DFT results

## Cu2FeSc2O6 (P2/m, No. 10)
r2SCAN+U results
shear modulus G: 47 GPa
E: 128 GPa

## ReTe2Cl12 (P-1, No. 2)
r2SCAN+rVV10 results
shear modulus G: 7 GPa
E: 17 GPa

## Ca2CuSnGeAs (P63mc, No. 186)
DFT (r2SCAN) results
shear modulus G: 41 GPa
E: 100 GPa

## Fe10O13(OH)2Br2 (C2, No. 5)
r2SCAN+U+rVV10 results
shear modulus G: 22 GPa
E: 57 GPa

## K3Mg3Mn2Zn7SbP8 (Cm, No. 8)
DFT (r2SCAN) results
shear modulus G: 33 GPa
E: 81 GPa

## Co2GeSi (P21, No. 4)
DFT (r2SCAN) results
shear modulus G: 106 GPa
E: 273 GPa

## BaRh4Si4 (I4/m, No. 87)
DFT (r2SCAN) results
shear modulus G: 30.7 GPa
E: 85.7 GPa

## Fe3Ni24Si5 (Pm-3m, No. 221)
DFT (r2SCAN) results
shear modulus G: 106 GPa
E: 276 GPa

## Al2MoBO6 (Pnma, No. 62)
r2SCAN+U results
shear modulus G: 127 GPa
E: 318 GPa

## Ti2CoB6 (Pmma, No. 51)
DFT (r2SCAN) results
shear modulus G: 192 GPa
E: 463 GPa

## MgMnTc2O6 (R3, No. 146)
r2SCAN+U results
shear modulus G: 57 GPa
E: 154 GPa

## LiV2Mn6Ru16Al6Si (Fm-3m, No. 225)
DFT (r2SCAN) results
shear modulus G: 142 GPa
E: 353 GPa

## wurtzite aluminum arsenide (P63mc, No. 186)
DFT (r2SCAN) results
shear modulus G: 44 GPa
E: 110 GPa
measured: AlAs (F-43m): shear modulus 42.4 GPa, Young's modulus 116 GPa

## VMn3Al2C2 (P63/mmc, No. 194)
DFT (PBEsol) results
shear modulus G: 107 GPa
E: 268 GPa

## VMo3N4 (P63mc, No. 186)
DFT (PBEsol) results
shear modulus G: 223 GPa
E: 555 GPa

## NiS2 (nickel disulfide) (Pnnm, No. 58)
DFT (r2SCAN) results
shear modulus G: 65 GPa
E: 158 GPa

## NaLaMgWO6 (P21, No. 4)
DFT (r2SCAN) results
shear modulus G: 73.7 GPa
E: 187 GPa

## LaCu2O4 (C2/c, No. 15)
DFT (r2SCAN) results
shear modulus G: 52 GPa
E: 140 GPa

## Mn2CoRu5 (Pmm2, No. 25)
DFT (r2SCAN) results
shear modulus G: 123 GPa
E: 311 GPa

## Sc2ZrTc (Cmcm, No. 63)
DFT (r2SCAN) results
shear modulus G: 37 GPa
E: 98 GPa

## YAl(BO3)2 (P63/m, No. 176)
DFT (r2SCAN) results
shear modulus G: 65 GPa
E: 174 GPa

## Ba4Zn3Fe2Si3O16 (P21, No. 4)
DFT (r2SCAN) results
shear modulus G: 33 GPa
E: 85 GPa

## K4TiSiF12 (P-3m1)
DFT (r2SCAN) results
shear modulus G: 17 GPa
E: 43 GPa

## Ag2CuO2 (Immm, No. 71)
r2SCAN+U results
shear modulus G: 21 GPa
E: 60 GPa